Simulation summary

Crystal  Space group  Case  Method  Remark  Dipolar hyperfine constant T(¹⁸³W) (A∥ = A_iso + 2T) [MHz]
HfZrO4  Pc  W on Hf's site next to a vacancy of Hf, polar orthorhombic phase, Hf and Zr in alternate (001) planes, charge -3, spin 1/2, about C1 symmetry, nucleus: W with 7 O at 1.82 to 2.32 Å, part of the defect and with the most spin  r2SCAN on HSE06 geometries  transition-metal guests' couplings missed their lab check; the orbital term is left out, and may be large; the isotropic part lacks core polarization; in a test radical the isotropic part was over 25% off the all-electron value  29.3
wurtzite GaN  P63mc  interstitial W, charge +1, spin 1/2, about Cs symmetry, nucleus: W with 3 N at 1.81 to 2.16 Å and 4 Ga at 2.34 to 2.71 Å, part of the defect and with the most spin  PBEsol on HSE06 geometries  transition-metal guests' couplings missed their lab check; the orbital term is left out, and may be large; the isotropic part lacks core polarization  9.57
monoclinic HfO2  No. 14  substitutional S impurity at the O site next to a substitutional W impurity at the Hf site (S_O–W_Hf), charge +1, spin 1/2, on the O site with 4 Hf at a mean 2.20 Å, about C1 symmetry, nucleus: W with 6 O at 1.86 to 2.37 Å and 1 S at 2.27 Å, part of the defect and with the most spin  DD-PBE0 on HSE06 geometries  transition-metal guests' couplings missed their lab check; the orbital term is left out, and may be large; the isotropic part lacks core polarization  34.0
monoclinic Ga1 In1 O4 Zn1  No. 10  substitutional Li impurity at the Zn site next to a substitutional W impurity at the In site (Li_Zn–W_In), Ga and Zn ordered in rows, charge +1, spin 1/2, on the In site with 6 O at a mean 2.19 Å, about C1 symmetry, nucleus: W with 6 O at 1.85 to 2.08 Å, part of the defect and with the most spin  PBEsol on HSE06 geometries  transition-metal guests' couplings missed their lab check; sensitive to the k-mesh; the orbital term is left out, and may be large; the isotropic part lacks core polarization  -29.6
wurtzite AlN  -  substitutional W impurity at the Al site (W_Al), charge +2, spin 1/2, about Cs symmetry, nucleus: W with 4 N at 1.90 to 1.96 Å, part of the defect and with the most spin  PBEsol on HSE06 geometries  transition-metal guests' couplings missed their lab check; the orbital term is left out, and may be large; the isotropic part lacks core polarization  26.7